First-principles data

MoTcBr7 [P-1]; r2SCAN+rVV10; theoretical minimum direct band gap: 0.64 eV
LaBiSbO6 [Cmc21]; r2SCAN+rVV10; volume: 13.7 Å^3/atom
NbCoGe [P4/nmm]; PBEsol; theoretical E$_{gap}$: 0.00 eV
NiSO$_{3}$·5H$_{2}$O [P1]; HSE06; theoretical minimum direct band gap: 5.45 eV